We ran rev-vdW-DF2 on the band of the antisymmetric C-H stretch of CH3 bonded to C (2 modes per cell) at the reacting site after the step Si-H* + Hf(NEtMe)4 → Si-NEtMe* + HfH(NEtMe)3 on Si(100)-(2×1) with the dangling bond of each dimer atom saturated by H (simulation cell of 1.2 nm²) (remark: the product may have lower forms) and found that its average length of the stretching bonds is 1.102 Å.

We ran DFT (PBEsol) on the band of the antisymmetric N-H stretch of weakly hydrogen-bonded NH2 bonded to Si (4 modes per cell) at the reacting site before the step N-H* + SiMe3(NMe2) → N-SiMe2(NMe2)* + CH4 on β-Si3N4(0001) with NH2 and NH coverages of 6.0 and 6.0 nm⁻² (simulation cell of 1.5 nm²) and found that its average length of the stretching bonds is 1.023 Å.

When the band of the Si-O stretch of OH bonded to Si (mixed with the motion of the slab's own bonds; 3 modes per cell) at the reacting site before the step O-H* + SiH3(NiPr2) → O-SiH3* + HNiPr2 on amorphous SiO2 with 4.1 OH per nm² (1.5 nm² cell) is calculated with rev-vdW-DF2 (remark: one small patch, and a learned potential made the glass), the average length of the stretching bonds is 1.632 Å.

When the band of the O-H stretch of hydrogen-bonded OH bonded to two Al (one mode per cell) at the reacting site before the step O-H* + SiMe3Cl → O-SiMe3* + HCl on hydroxylated α-Al2O3(0001), with 15.3 bridging OH per nm² (1.4 nm² cell) is calculated with r2SCAN+rVV10, the average length of the stretching bonds is 0.973 Å, the Cartesian spring constant between the bonded atoms along the internuclear axis is 43.7 eV/Å² and the dHB(H···O) is 2.08 Å.

We ran DFT (PBEsol) on the band of the symmetric C-H stretch of CH2 bonded to C and N (2 modes per cell) at the reacting site after the step O-H* + Hf(NEtMe)4 → O-Hf(NEtMe)3* + HNEtMe on Ge(100)-(2×1), with one OH and one H on each dimer, and every OH on the same side of the row (1.3 nm² cell) (remark: the product may have lower forms) and found that its average length of the stretching bonds is 1.115 Å.